First-principles data

crystal & system & functional & remark & result \\
\hline
dried amorphous SiO2, with strained, exposed Si and 1.4 free OH per nm² & band of the O-H stretch of OH bonded to Si (2 modes per cell), 1.5 nm² cell & r2SCAN+rVV10 & not checked against measurements; one small patch, and a learned potential made the glass & infrared intensity per cell for polarization perpendicular to the surface 5.1 km/mol \\
AlN(10$\bar{1}$0) with all Al on-top sites singly occupied by NH$_{2}$ and all N on-top sites by H & band of the free N-H stretch of hydrogen-bonded NH2 bonded to Al (one mode per cell) at the reacting site after the step N-H* + HfCl4 → N-HfCl3* + HCl, supercell cross-section 0.9 nm² & r2SCAN+rVV10 & not checked against measurements; noisy force constants; the product may have lower forms & infrared intensity per cell for polarization perpendicular to the surface 0.1 km/mol \\
β-Si3N4(0001) with 6.0 NH2 and 6.0 NH per nm² & band of the N-H stretch of hydrogen-bonded NH bonded to two Si (one mode per cell) at the reacting site after the step N-H* + SiH3(NiPr2) → N-SiH3* + HNiPr2, 1.5 nm² cell & r2SCAN+rVV10 & not checked against measurements; the product may have lower forms & infrared intensity per cell for polarization perpendicular to the surface 30 km/mol \\
Si(100)-(2×1) with the dangling bond of each dimer atom saturated by H & band of the antisymmetric C-H stretch of CH3 bonded to Si (6 modes per cell) at the reacting site after the step Si-H* + SiMe3Cl → Si-SiMe3* + HCl, supercell cross-section 1.2 nm² & GGA-PBEsol & not checked against measurements; the product may have lower forms; rough, from few k-points & total in-plane IR intensity per cell (both components added) 16 km/mol \\